First-principles data

Task: estimate the r²SCAN result for Fr2SbIBr4 (space group I4mm) (remark: doubtful).
Answer: m_e* 1.53 m0

Task: estimate the PBEsol result for ordered LuTa0.5Nb0.5O4 (space group I-4).
Answer: m_e* 2.92 m0

Task: estimate the PBEsol+D3(BJ) result for ordered BaMgTe1.5Se0.5 (space group Pm) (remark: doubtful).
Answer: m_e* 0.49 m0

Q: What does r²SCAN give for ordered NaMgP0.5As0.5 (space group P4mm)?
A: The m_e* is 0.21 m0.

Q: What does LDA give for ordered In0.2Ga0.4Al0.4N (space group Imm2)?
A: The m_e* is 0.20 m0.

Task: estimate the PBEsol result for FrNa2TaO4 (space group I-42m).
Answer: m_e* 0.48 m0

Q: What does mBJ give for Li2B2ZrO6 (space group R-3m)?
A: The m_e* is 1.69 m0.

Task: estimate the r²SCAN result for LiHfRhSn (space group F-43m).
Answer: m_e* 2.36 m0